Computed values

AlGe2Sb (space group I-42d), on the lattice of GaGe2Sb / r²SCAN (remark: without LO-TO splitting) / ω_max(Γ): 375 1/cm
LaAu2Zn2 (space group I4/mmm) / GGA-PBEsol (remark: without LO-TO splitting) / ω_max(Γ): 165 1/cm